DFT results

crystal, space group, case, method, remark, result
InTaSe4, P2/m, -, PBE+D3(BJ), -, electronic density of states near the Fermi level (within about 0.2 eV) 0.241 states/eV per atom
Co3VN, No. 221, -, PBE, -, electronic density of states near the Fermi level (within about 0.2 eV) 1.083 states/eV per atom; near-EF spin polarization 37.81 %; maximum atom-resolved spin moment 1.205 Bohr magnetons
Mg2Li, No. 194, uniaxial strain ∥ [0001]: +1%, PBE, doubtful, electronic density of states near the Fermi level (within about 0.2 eV) 0.386 states/eV per atom
Mn2DySi2, No. 139, -, AM05+U, -, electronic density of states near the Fermi level (within about 0.2 eV) 1.399 states/eV per atom; near-EF spin polarization -63.26 %; maximum atom-resolved spin moment 4.504 Bohr magnetons
SnRuSr2O6, No. 87, -, PBEsol, not the ground state, electronic density of states near the Fermi level (within about 0.2 eV) 0.440 states/eV per atom; near-EF spin polarization -99.39 %; maximum atom-resolved spin moment 1.071 Bohr magnetons
BiHgAg2, No. 216, -, revTPSS, -, electronic density of states near the Fermi level (within about 0.2 eV) 0.581 states/eV per atom; mean Fermi speed 7.773 10⁵ m/s
HfTi2CN2, No. 139, -, PBEsol, -, electronic density of states near the Fermi level (within about 0.2 eV) 0.367 states/eV per atom; G_VRH 196.4 GPa; Hill-averaged Young's modulus 476.4 GPa; second-order elastic constant C11 503.2 GPa; second-order elastic constant C12 178.5 GPa; second-order elastic constant C13 120.6 GPa
HgSnAsBi, No. 160, -, WC, -, electronic density of states near the Fermi level (within about 0.2 eV) 0.438 states/eV per atom
WTiN2, No. 166, at p = 6 GPa, r2SCAN+rVV10, -, electronic density of states near the Fermi level (within about 0.2 eV) 0.488 states/eV per atom; mean Fermi speed 6.282 10⁵ m/s
CrTa2N3, No. 187, at p = 4 GPa, PBEsol, doubtful, electronic density of states near the Fermi level (within about 0.2 eV) 0.443 states/eV per atom
osbornite (TiN), -, "(001) biaxial strain, ε = +3.6%", PBE, -, electronic density of states near the Fermi level (within about 0.2 eV) 0.465 states/eV per atom; mean Fermi speed 6.528 10⁵ m/s; total energy per atom referenced to zero strain 42.02 meV/atom; average in-plane stress (tensile positive) 18.22 GPa
WTaC2, No. 166, "+3.6% [0001] uniaxial strain, lateral dimensions fixed", PBE, -, electronic density of states near the Fermi level (within about 0.2 eV) 0.397 states/eV per atom; mean Fermi speed 7.335 10⁵ m/s; total energy per atom referenced to zero strain 23.27 meV/atom; uniaxial stress (tension positive) 18.47 GPa